Calculated properties

When FeGeIrTi [I-4m2, #119] is calculated with AM05 (remark: doubtful: it includes the strain energy of another functional's geometry), the enthalpy of formation is -0.57 eV per atom.
When Heusler AlNi<sub>2</sub>Ta is calculated with BEEF-vdW, the enthalpy of formation is -0.46 eV per atom.
We ran HSE06 on Cs3RbCu2P2 [Pm] and found that its enthalpy of formation is -0.33 eV per atom.
We ran r2SCAN+D3(BJ)-ATM on BaGeO<sub>6</sub>Te [P-6c2, #188] and found that its enthalpy of formation is -2.00 eV per atom.
We ran PBEsol on ZrAgCuSn [F-43m] and found that its enthalpy of formation is -0.11 eV per atom.
We ran rSCAN on GeOs [P2<sub>1</sub>3, #198] (remark: doubtful: it includes the strain energy of another functional's geometry) and found that its enthalpy of formation is 0.10 eV per atom.
When potassium hexafluoroniobate (KNbF<sub>6</sub>) [Fm-3m, #225] is calculated with HSE06, the enthalpy of formation is -3.32 eV per atom.
We ran vdW-DF3-opt1 on Ga<sub>3</sub>InS<sub>2</sub>Te<sub>2</sub> [P3m1, #156] and found that its enthalpy of formation is -0.42 eV per atom.
When CdF<sub>3</sub>In [Pm-3m, #221] is calculated with PBEsol, the enthalpy of formation is -1.87 eV per atom.
When Cs<sub>3</sub>Nb<sub>2</sub>O<sub>8</sub>Y [P-3m1, #164] is calculated with r2SCAN+D3(BJ), the enthalpy of formation is -2.86 eV per atom.
We ran PBEsol on InAl3P3N [P3m1] and found that its enthalpy of formation is -0.41 eV per atom.
We ran PBEsol on Ag<sub>4</sub>Al<sub>2</sub>GdY<sub>5</sub> [I4/mmm, #139] and found that its enthalpy of formation is -0.38 eV per atom.
When S<sub>2</sub>SeTe<sub>5</sub>Zr<sub>4</sub> [P1, #1] is calculated with HSE06+D3(BJ) (remark: doubtful: it includes the strain energy of another functional's geometry), the enthalpy of formation is -1.28 eV per atom.
When Y2Ag2Se3S [Cm] is calculated with PET-OMAD-S (machine-learned potential), the enthalpy of formation is -1.25 eV per atom.
We ran MACE-MPA-0 (machine-learned potential) on Cd<sub>3</sub>Se<sub>2</sub>Te<sub>4</sub>Zn<sub>3</sub> [Cm, #8] and found that its enthalpy of formation is -0.52 eV per atom.
When NaPSe2 [R3m] is calculated with r2SCAN-L, the enthalpy of formation is -0.38 eV per atom.